{"compound": "bare TiN(100) versus amorphous SiO2 with 4.1 OH per nm²", "system": "initial uptake of MoOF4 after the inhibitor aniline (100 Pa; a layer with a one-molecule gap in each cell wherever it stays), precursor at 10 Pa", "method": "transition-state theory on r²SCAN+rVV10 (no better than guessing on published processes)", "remark": "this method missed its lab check on sticking probabilities; first steps on ideal surfaces, not a film's selectivity; one patch of a glass that a learned potential made; the slab has a lower form; this approach missed its lab check on selectivity; uptake on TiN(100) may be too high", "log10 of the uptake rate ratio, TiN(100) versus SiO2, 250 °C": 0.0, "log10 of the uptake rate ratio, TiN(100) versus SiO2, 400 °C": 0.5, "log10 of the uptake rate ratio, TiN(100) versus SiO2, 550 °C": 1.1}